r²SCAN predicts that interstitial phosphorus diffusion in tantalum heminitride (P3̄1m) (at rest P takes a site of N and pushes that atom out, at the highest saddle for diffusion in three dimensions, P next to 6 Ta and 1 N, host N displaced off the lattice sites) has a QTAIM atomic charge q(P) of -1.58 e and a Bader atomic volume of phosphorus of 15.3 Å³.